First-principles data

Q: What does DFT-HSE06 give for the (110) surface of ZrPtIn (F-43m) (4.5 Å film)?
A: The theoretical band gap is 0.00 eV.

Task: estimate the rVV10 result for P substituting for Se (3-fold site) in In3Se4 (R-3m) (1 in 16).
Answer: density of electronic states g(E) within roughly 0.4 eV on either side of the Fermi level 0.171 states/eV per atom

Task: estimate the DFT-PBEsol result for the Fe3 Sn1(101̄0) surface (P6₃/mmc) (13.9 Å film).
Answer: workfunction 4.62 eV

Q: What does DFT-r2SCAN give for an oxygen-on-nitrogen substitution in Ce1 Li2 N2 (P3̄m1) (1 in 12)?
A: The total spin moment m_s of the cell is 1 μ_B and the largest local magnetic moment (spin contribution) is 0.338 μ_B.

Task: estimate the DFT-PBEsol result for Y5GaAl4 (P4/mmm).
Answer: density of electronic states g(E) within roughly 0.2 eV on either side of the Fermi level 0.355 states/eV per atom, Voigt–Reuss–Hill shear modulus 36.51 GPa, modulus of elasticity (Hill average) 93.04 GPa, elastic tensor component C11 88.76 GPa, elastic tensor component C12 58.60 GPa and elastic tensor component C13 59.44 GPa

Task: estimate the HSE12s result for the Nb5 V1(0 1 0) surface (C2/m) (6.8 Å film) (remark: doubtful).
Answer: density of electronic states g(E) within roughly 0.2 eV on either side of the Fermi level 1.034 states/eV per atom

Q: What does r2SCAN+rVV10 give for a phosphorus-on-germanium substitution in As1 Ca2 Ga1 Ge1 (P2₁/m) (1 in 6) (remark: doubtful: it includes the strain energy of another functional's geometry)?
A: The energy of substitution is -0.45 eV.

Q: What does PET-OMat-S (machine-learned potential) give for MgCdZnS3 (Imm2)?
A: The bulk elastic modulus is 58 GPa.

Q: What does DFT-HSE06 give for Ba3 Ga2 Si4 (C2/m)?
A: The density of electronic states g(E) within roughly 0.4 eV on either side of the Fermi level is 0.358 states/eV per atom.

Q: What does EV93 give for the Ag3 Te1(1 0 0) surface (I4/mmm) (10.7 Å film)?
A: The workfunction is 3.69 eV.

Q: What does DFT-PBEsol give for the Cr1 Mo4 Nb1(1 0 1) surface (P4/mmm) (11.8 Å film)?
A: The workfunction is 3.93 eV.

Task: estimate the DFT-PBEsol result for a neutral Cl vacancy in Rb2LiLuCl6 (Fm-3m) (40-atom cell, from the pure elements).
Answer: energy of formation 4.48 eV

Task: estimate the DFT-r2SCAN result for the Al4 Rh5 Zr1(1 1 0) surface (P4/mmm) (8.4 Å film).
Answer: surface energy σ 2.10 J m-2

Q: What does DFT-HSE06 give for Nb1 Ni1 Ti1 (Ima2) (remark: doubtful: it includes the strain energy of another functional's geometry)?
A: The formation enthalpy is -0.18 eV per atom.

Task: estimate the DFT-r2SCAN result for Al1 As1 Ga2 S2 Te1 (Cm).
Answer: crystallographic density D_x 4.258 g/cm³, nearest-neighbor distance averaged over all atoms 2.374 angstrom, cell parameter a 13.26 angstrom, b-axis length 3.855 angstrom, lattice parameter c 6.745 angstrom and lattice parameter β (conventional cell) 101.4 degrees

Task: estimate the BEEF-vdW result for the Ag1 Ba1 F1 S1(1 0 0) surface (P4/nmm) (12.6 Å film).
Answer: VBM depth below vacuum 4.27 eV

Task: estimate the SCAN+rVV10 result for Cd4 Pb1 S8 Sn3 (Pmm2) (remark: doubtful: it includes the strain energy of another functional's geometry).
Answer: formation enthalpy -0.58 eV per atom

Task: estimate the DFT-PBEsol result for the (001) surface of ScAgSe2 (P212121) (19.6 Å film).
Answer: VBM depth below vacuum 5.66 eV

Q: What does ωB97X give for a germanium-on-oxygen substitution in anatase TiO₂ (I4₁/amd) (1 in 20)?
A: The theoretical energy of the lowest unoccupied state relative to the highest occupied state is 5.512 eV.

Q: What does DFT-r2SCAN give for a mercury-on-silver substitution in Ag1 Cd2 In1 Se4 (I4̄2m) (1 in 4)?
A: The cell parameter a is 6.180 angstrom, the lattice parameter c is 12.11 angstrom, the mean dopant-site bond length (CN = 4) is 2.735 angstrom and the relative change in volume per atom is 1.585 %.

Q: What does v2-sregTM give for a neutral aluminum antisite on the phosphorus site (site 1 of 2) in Al3 N1 P2 (P6₃mc) (48-atom cell)?
A: The theoretical energy of the lowest unoccupied state relative to the highest occupied state is 0.000 eV.

Task: estimate the DFT (LDA) result for a 2D form of Ge1 Se1 Te3 Zr1 (Cmc2₁) (1 layer).
Answer: hole eff. mass (directional harmonic avg.) 0.423 m₀

Task: estimate the DFT-r2SCAN result for a neutral C interstitial in Ti3W5 (C2/m) (24-atom cell).
Answer: density of electronic states g(E) within roughly 0.4 eV on either side of the Fermi level 0.790 states/eV per atom

Task: estimate the r2SCAN+D3(BJ) result for the (010) surface of Cu4ZnAl (C2/m) (5.2 Å film).
Answer: surface energy σ 2.09 J m-2